First-principles data

compound & space group & case & theory & atomic volume [Å³ per atom] \\
\hline
Zr2SnH3 & P4/nmm & - & DFT-r2SCAN & 13 \\
Sm$_5$AgS$_8$ & I$\bar{4}$, tetragonal & - & DFT-r2SCAN & 22 \\
YHSe & P4/nmm, tetragonal & no spin & r2SCAN+rVV10 & 17 \\
NaCu$_3$Ge$_2$O$_6$ & C2/m, monoclinic & - & DFT-r2SCAN & 11 \\
TaGa$_4$ & Im$\bar{3}$m, cubic & - & DFT-r2SCAN & 22 \\
Ce$_3$Ta$_2$N$_6$ & I4/mmm, tetragonal & - & DFT-r2SCAN & 15 \\
RbKAl$_2$Ge$_2$ & R3m, rhombohedral & - & DFT-r2SCAN & 33 \\
CaIrInH$_6$ & F$\bar{4}$3m, cubic & - & DFT-PBEsol & 11 \\
dysprosium orthoaluminate (DyAlO$_3$) & Imma, orthorhombic & - & DFT-r2SCAN & 10 \\
NaHf$_4$Sn$_2$Si & I4/mcm, tetragonal & no spin & DFT-r2SCAN & 21 \\
BaLa$_5$In$_2$ & P4/mmm, tetragonal & - & r2SCAN+rVV10 & 33 \\
Tl2SrXeSe2 & R-3m & - & rev-vdW-DF2 & 38 \\